First-principles data

Crystal, Space group, Case, Theory, Result
Si2O3F2, P6mm, -, DFT-r2SCAN, mass density 2.03 g/cm^3; energy relative to competing phases 27 meV/atom; cohesion energy 5.93 eV atom⁻¹
Al2CO, R-3m, -, DFT-r2SCAN, shear modulus μ 137 GPa; Young's modulus 335 GPa
Hf6AlP2, "I4/mcm, No. 140", -, r2SCAN+rVV10, mass density 11.74 g/cm^3; cohesion energy 6.55 eV atom⁻¹; total density of states (TDOS) at EF 0.198 per eV per atom
La2Cu(SeO3)4, "P21/c, No. 14", -, r2SCAN+U, shear modulus μ 22 GPa; Young's modulus 58 GPa
NdCoSi, "I41md, No. 109", (110) surface plane, DFT-r2SCAN, surface energy σ 1.31 J m⁻²
TiPdAu3, "Cm, No. 8", -, DFT-r2SCAN, mass density 15.15 g/cm^3; energy relative to competing phases -39 meV/atom; cohesion energy 4.24 eV atom⁻¹; total density of states (TDOS) at EF 0.34 per eV per atom
Co4Ni8Zn3Ga, "P4/mmm, No. 123", -, DFT-r2SCAN, max. atomic moment 1.99 μ_B; saturation magnetic polarisation Js 0.65 T; magnitude of the spin polarisation of the Fermi-level density of states 38 %; energy by which FM order is favored over the best competing order 78 meV per magnetic atom
Co4Rh5Be3, P4/mmm, -, DFT-r2SCAN, minimum optical phonon frequency at q = 0 64 1/cm; highest Γ-point phonon frequency without LO–TO splitting 460 1/cm